Simulation summary

At the rev-vdW-DF2 level, the bond scission of adsorbed Zn(C<sub>2</sub>H<sub>5</sub>)F that gives Zn(C<sub>2</sub>H<sub>5</sub>)* and F* on molybdenum (110) (remark: this method puts whole depositions too far uphill) shows a reaction energy with each species adsorbed separately of -0.42 eV.

According to rev-vdW-DF2, acac* + HCOOH* → Hacac* + HCOO* on Ru(10-15) (Hacac: acetylacetone (enol), acac: acetylacetonate) (remark: not checked against measurements) has a reaction energy with each species adsorbed separately of -0.64 eV.